First-principles data

Zr2WV3 (space group R-3m)
functional: DFT (r2SCAN)
volume: 17.0 Å³ per atom

HfTiNbN3 (space group I4mm), external pressure of 3 GPa
functional: DFT (r2SCAN)
change in volume: -1.052 %

In3BN2P2 (space group Pm)
functional: optB86b-vdW
remark: doubtful: it includes the strain energy of another functional's geometry
formation energy: -0.04 eV per atom

AlSeH (space group P1), cell parameters taken from GaSeH
functional: HSE06+D3(BJ)
remark: doubtful: the differences between the cells may be largely numerical noise or rounding; without LO-TO splitting
highest zone-center phonon frequency: 4304 cm⁻¹

MgO (space group I4/m)
functional: r2SCAN+D3(BJ)
lowest optical phonon at the zone centre (negative if imaginary): 117.1 cm⁻¹
mean electronic relative permittivity: 2.534
long-wavelength refractive index (mean over directions): 1.592
birefringence (extraordinary less ordinary index): 0.011
experiment: MgO (fcc, Fm-3m): refractive index 1.736 (at 589 nm); MgO (phase not stated): electronic permittivity 2.95 (optical frequencies)

K6H4IBr (space group C2/m)
functional: DFT-PBEsol
lowest optical phonon at the zone centre (negative if imaginary): 42.27 cm⁻¹
mean electronic relative permittivity: 2.888
long-wavelength refractive index (mean over directions): 1.699

HfS (space group I4_1md), cell parameters taken from TiS
functional: DFT (r2SCAN)
remark: without LO-TO splitting
highest zone-center phonon frequency: 431 cm⁻¹

AgIn3Sb2Te2 (space group P-4m2), +3% equibiaxial strain in (001), other strain components zero
functional: r2SCAN+SOC
theoretical band gap: 0.00 eV